First-principles data

- strontium zincate (space group No. 152): r²SCAN bulk modulus 102 GPa
- Rh2Se3 (space group No. 167): r²SCAN bulk modulus 128 GPa
- NaLiIn5 (space group P4/mmm): r²SCAN bulk modulus 35 GPa
- MoMgN2 (space group No. 194): r²SCAN bulk modulus 267 GPa
- TaSbO4 (space group No. 33): r²SCAN bulk modulus 81 GPa
- Al2LuLaO6 (space group No. 26): r²SCAN bulk modulus 203 GPa
- GaCsS2-mC16 (space group No. 15): r2SCAN+rVV10 bulk modulus 19 GPa
- FrUTaO6 (space group P21), no spin: r²SCAN bulk modulus 88 GPa
- NaInGe2O6 (space group C2/c): r²SCAN bulk modulus 86 GPa
- HfGa5Sm3O14 (space group No. 143): r²SCAN bulk modulus 144 GPa
- InScO2 (space group No. 166): r2SCAN+rVV10 bulk modulus 135 GPa
- TaTiBaKO6 (space group No. 160): r²SCAN bulk modulus 130 GPa